Relaxed structures from a DFT study of an ordered monolayer of the silanetriol C6H8O3Si (O-H* + R-Si(OH)3 → O-Si(OH)2R* + H2O, R = phenyl) on hydroxylated α-Al2O3(1-102), with 4.1 terminal OH and 4.1 bridging OH per nm²; 4.11 molecules per nm², 2 per cell

They can include metastable forms, forms that only their symmetry keeps from distorting, and reference structures, such as a clean host or a free molecule. Many lattices were held, and may come from another functional. Learned potentials proposed many of the starting structures, and made any amorphous part.

A slab (24 Al, 12 C, 20 H, 44 O and 2 Si atoms), relaxed in rev-vdW-DF2 with the first 26 atoms held:
102
Lattice="-1.7554 6.7633 0 -6.6137 -2.2544 0 0 0 42" pbc="T T F"
H -1.489 0.597 1
H -5.673 2.852 1
O -1.614 0.007 1.743
O -5.798 2.261 1.743
H -4.598 1.31 2.363
H -2.169 5.819 2.363
O -4.208 0.655 3.026
O -1.779 5.164 3.026
O -2.246 2.509 3.115
O -6.431 4.764 3.115
Al -2.318 0.653 3.254
Al -6.503 2.907 3.254
Al -5.601 -0.565 3.575
Al -3.171 3.944 3.575
O -0.546 0.896 4.113
O -6.412 1.123 4.067
O -4.731 3.15 4.113
O -3.983 5.632 4.067
Al -1.317 2.543 4.807
Al -5.502 4.798 4.807
Al -4.603 1.466 4.877
Al -2.174 5.975 4.877
O -4.794 -0.462 5.235
O -2.807 1.322 5.219
O -6.992 3.576 5.219
O -2.365 4.047 5.235
O -5.303 1.714 6.577
O -0.708 2.151 6.553
O -4.894 4.406 6.556
O -2.877 6.227 6.572
Al -5.508 -0.198 6.942
Al -2.211 0.924 6.919
Al -6.39 3.181 6.918
Al -3.084 4.31 6.944
O -3.701 0.091 7.676
O -2.961 2.595 7.651
O -1.271 4.599 7.652
O -7.133 4.859 7.655
Al -4.444 1.758 8.398
Al -1.154 2.891 8.365
Al -5.329 5.149 8.393
Al -2.018 6.274 8.374
O -5.954 0.539 8.741
O -1.349 0.968 8.719
O -5.535 3.224 8.729
O -3.513 5.041 8.743
O -4.272 -1.348 10.133
O -3.882 1.325 10.127
O -1.827 3.125 10.074
O -8.026 3.62 10.061
Al -2.029 1.255 10.42
Al -6.24 3.479 10.416
Al -5.385 0.11 10.456
Al -2.857 4.609 10.466
O -1.923 -0.435 11.187
O -4.42 3.798 11.169
O -6.829 -0.722 11.254
O -6.091 1.793 11.25
Al -5.114 5.422 11.895
Al -4.349 2.109 11.979
Al -0.993 3.239 12.038
Al -1.937 6.525 12.006
O -2.506 1.984 12.206
O -2.032 4.692 12.16
O -4.416 0.166 12.321
O -6.66 4.261 12.294
H -2.213 1.337 12.899
H -6.375 3.585 12.965
H -4.825 -0.026 13.22
O -4.774 2.68 13.63
O -0.819 0.293 13.65
O -4.468 5.29 13.672
O -7.214 0.688 13.774
H -3.705 5.963 13.832
H -1.941 3.714 14.538
Si -6.949 -0.694 14.605
Si -4.244 3.855 14.609
O -5.299 -0.64 14.803
O -2.712 3.945 15.127
H -4.832 -1.36 15.282
H -6.795 2.549 15.307
H -3.154 0.909 15.355
C -5.303 3.883 16.137
C -1.229 1.451 16.23
C -6.483 3.114 16.19
C -2.606 1.159 16.271
C -4.894 4.563 17.301
H -3.978 5.16 17.289
H -6.126 -0.274 17.437
C -0.583 1.759 17.437
C -7.237 3.029 17.363
H -1.533 4.68 17.37
H -4.394 1.023 17.467
C -3.318 1.214 17.467
C -6.81 3.705 18.508
C -5.641 4.473 18.476
C -1.287 1.793 18.644
C -2.659 1.534 18.657
H -7.396 3.639 19.428
H -5.31 5.007 19.371
H -3.22 1.587 19.594
H -0.763 2.039 19.572

A slab (24 Al, 12 C, 20 H, 44 O and 2 Si atoms), relaxed in rev-vdW-DF2 with the first 26 atoms held:
102
Lattice="4.1846 -2.2544 0 4.8583 9.0178 0 0 0 42" pbc="T T F"
H 5.125 2.852 1
H 7.554 7.361 1
O 5 2.261 1.743
O 7.429 6.77 1.743
H 2.016 3.564 2.363
H 4.445 8.073 2.363
O 2.405 2.909 3.026
O 4.835 7.418 3.026
O 1.938 0.255 3.115
O 4.368 4.764 3.115
Al 4.296 2.907 3.254
Al 6.725 7.416 3.254
Al 1.013 1.689 3.575
Al 3.442 6.198 3.575
O 3.639 -1.358 4.113
O 4.387 1.123 4.067
O 6.068 3.15 4.113
O 6.816 5.632 4.067
Al 2.868 0.289 4.807
Al 5.297 4.798 4.807
Al 2.01 3.721 4.877
Al 4.439 8.23 4.877
O 1.819 1.793 5.235
O 3.807 3.576 5.219
O 4.249 6.302 5.235
O 6.236 8.085 5.219
O 3.476 -0.108 6.554
O 5.493 1.721 6.573
O 5.906 4.41 6.556
O 7.921 6.221 6.576
Al 5.288 -0.201 6.945
Al 4.404 3.185 6.918
Al 7.716 4.312 6.941
Al 6.835 7.685 6.919
O 1.228 0.339 7.653
O 2.913 2.344 7.654
O 3.66 4.861 7.653
O 5.341 6.855 7.674
Al 3.037 0.637 8.373
Al 6.346 1.768 8.376
Al 5.464 5.15 8.387
Al 4.6 8.521 8.396
O 2.831 -1.298 8.725
O 4.85 0.536 8.735
O 5.265 3.237 8.726
O 7.28 5.044 8.755
O 2.333 0.877 10.079
O 2.755 3.62 10.058
O 4.797 5.409 10.132
O 5.177 8.097 10.126
Al 2.147 -1.021 10.421
Al 4.557 3.502 10.414
Al 1.286 2.366 10.465
Al 3.703 6.867 10.467
O 3.94 -0.7 11.177
O 4.688 1.82 11.187
O 6.405 3.785 11.253
O 7.136 6.303 11.257
Al 3.186 0.988 11.904
Al 6.417 2 11.988
Al 5.682 5.408 12.008
Al 8.894 6.639 11.998
O 2.14 2.419 12.17
O 4.097 4.242 12.227
O 1.712 -0.254 12.264
O 4.63 6.957 12.283
H 2.018 -0.918 12.944
H 4.368 3.602 12.929
H 4.195 6.804 13.209
O 3.522 -1.797 13.62
O 3.822 0.829 13.69
O 5.891 2.482 13.678
O 5.976 5.122 13.79
H 4.611 1.457 13.856
H 2.014 1.898 14.325
H 4.678 5.602 14.466
Si 4.007 -0.63 14.636
Si 6.436 3.758 14.581
O 3.886 6.221 14.595
O 1.393 1.752 15.071
H 6.147 7.365 15.204
C 2.929 -0.577 16.131
C 6.486 7.912 16.089
C 5.906 3.572 16.351
H 2.342 3.737 16.411
H 5.244 5.608 16.677
C 6.174 2.344 16.988
C 5.456 4.644 17.138
H 4.581 7.715 17.09
C 5.606 8.092 17.157
C 3.337 0.105 17.287
H 4.345 0.519 17.342
C 1.169 -0.241 18.299
C 2.469 0.265 18.367
C 5.997 2.202 18.366
C 5.273 4.503 18.514
H 2.037 3.498 18.841
H 0.473 -0.089 19.128
C 5.544 3.281 19.13
H 4.912 5.353 19.099
H 2.809 0.797 19.261
H 5.405 3.168 20.209

A slab (24 Al, 12 C, 20 H, 44 O and 2 Si atoms), relaxed in rev-vdW-DF2 with the first 26 atoms held:
102
Lattice="-1.7554 6.7633 0 -6.6137 -2.2544 0 0 0 42" pbc="T T F"
H -1.489 0.597 1
H -5.673 2.852 1
O -1.614 0.007 1.743
O -5.798 2.261 1.743
H -4.598 1.31 2.363
H -2.169 5.819 2.363
O -4.208 0.655 3.026
O -1.779 5.164 3.026
O -2.246 2.509 3.115
O -6.431 4.764 3.115
Al -2.318 0.653 3.254
Al -6.503 2.907 3.254
Al -5.601 -0.565 3.575
Al -3.171 3.944 3.575
O -0.546 0.896 4.113
O -6.412 1.123 4.067
O -4.731 3.15 4.113
O -3.983 5.632 4.067
Al -1.317 2.543 4.807
Al -5.502 4.798 4.807
Al -4.603 1.466 4.877
Al -2.174 5.975 4.877
O -4.794 -0.462 5.235
O -2.807 1.322 5.219
O -6.992 3.576 5.219
O -2.365 4.047 5.235
O -5.307 1.715 6.577
O -0.707 2.151 6.554
O -4.892 4.405 6.554
O -2.878 6.223 6.577
Al -5.51 -0.199 6.944
Al -2.21 0.926 6.918
Al -6.394 3.181 6.918
Al -3.081 4.31 6.944
O -2.954 2.6 7.644
O -7.138 4.854 7.644
O -3.702 0.091 7.665
O -1.272 4.6 7.665
Al -4.446 1.765 8.386
Al -1.15 2.892 8.373
Al -5.334 5.146 8.374
Al -2.016 6.274 8.386
O -1.349 0.971 8.724
O -5.532 3.226 8.724
O -5.951 0.532 8.755
O -3.522 5.041 8.755
O -4.27 -1.374 10.094
O -3.855 1.384 10.077
O -1.843 3.136 10.093
O -8.038 3.64 10.078
Al -2.049 1.242 10.412
Al -6.231 3.497 10.414
Al -5.35 0.108 10.485
Al -2.922 4.617 10.486
O -1.94 -0.427 11.212
O -6.124 1.827 11.213
O -6.877 -0.709 11.282
O -4.446 3.799 11.289
Al -1.02 3.258 11.898
Al -5.203 5.514 11.903
Al -4.367 2.016 11.995
Al -1.934 6.527 11.986
O -4.498 0.181 12.143
O -2.067 4.692 12.142
O -2.498 2.023 12.302
O -6.68 4.279 12.304
H -2.206 1.373 12.982
H -6.401 3.628 12.988
O -0.632 0.072 13.766
O -7.197 1.037 13.785
O -4.827 2.313 13.778
O -4.758 5.572 13.798
H -3.848 -0.807 14.242
H -1.419 3.686 14.237
H -5.896 -0.974 14.501
H -3.455 3.568 14.499
Si -5.741 1.265 14.623
Si -3.292 5.796 14.626
O -5.227 -0.319 14.849
O -2.78 4.212 14.852
H -2.765 1.578 15.508
H -5.879 4.041 15.636
C -1.897 -0.25 16.302
C -6.115 1.987 16.294
C -2.52 1.008 16.411
C -6.107 3.383 16.48
H -6.417 0.08 17.282
C -6.404 1.168 17.4
H -2.834 4.853 17.425
C -3.33 5.826 17.485
C -2.841 1.552 17.654
H -3.35 2.517 17.713
C -6.365 3.947 17.73
H -6.346 5.033 17.85
C -1.874 -0.387 18.733
C -6.66 1.728 18.653
C -2.517 0.85 18.819
C -6.635 3.116 18.82
H -6.879 1.076 19.503
H -3.367 5.831 19.644
H -2.77 1.272 19.796
H -6.833 3.553 19.802
